| Crystal | System | Functional | Remark | Energy of the solute at its most stable segregation site minus that on a substitutional site in bulk TiSi2 [eV] |
|---|---|---|---|---|
| Cl_Ti at the (131) twin boundary in C54 TiSi2 | Γ = 1/0.73 atoms/nm², orthorhombic axes labelled so that a < b < c | DFT (r2SCAN) | not checked against measurements; the solute relaxes over 1 Å off that site | -1.24 |